Simulation summary

We ran MACE-MPA-0 (machine-learned potential) on CoNi₃GeSi₃ (Pm) (strained +2.25% in shear between [100] and [010]) and found that its elastic strain energy is 2.383 meV per atom and its σ_shear is 2.750 GPa. When a 2D sheet of In₂SeS is calculated with LDA, the lowest zone-centre optic mode frequency (negative when imaginary) is 39.89 cm-1. When K₂Sn₂Se₅ (C2/c) (under biaxial strain of +2% in the (010) plane) is calculated with PET-OMat-S (machine-learned potential), the cell volume per atom is 32.4 Å^3/atom. We ran PBE on VIr₅Ag₂B₂ (P4/mbm) and found that its maximum atom-resolved spin moment is 0.000 μB. When BiSbSe2I2 (Pmn21) (-2.25% biaxial strain in the (010) plane, other dimensions held) is calculated with PBE+D3(BJ), the nearest-neighbor distance averaged over all atoms is 2.868 Å, the shortest center-to-vertex distance in the Sb coordination polyhedron is 2.643 Å and the d_max from Sb to its first coordination shell is 2.761 Å. When Ge₂Sb₂S₅ (Cm) is calculated with PBE, the calculated minimum direct band gap is 0.507 eV. When BeTe3 (P-421m) is calculated with vdW-DF2, the cell volume per atom is 34.9 Å^3/atom. We ran r²SCAN on Ge₇Si (P3m1) (uniaxial strain ε = -1.5% along [112̄0]) and found that its elastic strain energy is 2.324 meV per atom and its uniaxial stress (tension positive) is -2.282 GPa. When Y₃Si₆N₁₁ (P4bm) (uniaxial strain ε = -2% along [001]) is calculated with PBE, the lattice parameter a is 9.988 Å, the c is 4.790 Å, the density is 4.095 g/cm³, the nearest-neighbor distance averaged over all atoms is 1.817 Å, the shortest center-to-vertex distance in the N coordination polyhedron is 1.683 Å and the d_max from N to its first coordination shell is 1.752 Å. When L10 CuNi (P4/mmm) (uniaxial strain ε = +1% along [100]) is calculated with MEAM (force field) (remark: without LO-TO splitting), the top zone-centre optical mode is 276 cm-1. When Sr₂PbSnO₆ (C2/m) (under biaxial strain of +4.5% in the (001) plane) is calculated with optB88-vdW, the calculated minimum direct band gap is 0.652 eV. We ran PBE+D3(BJ) on InGaSe₂ (P6₃mc) and found that its lowest zone-centre optic mode frequency (negative when imaginary) is 17.74 cm-1.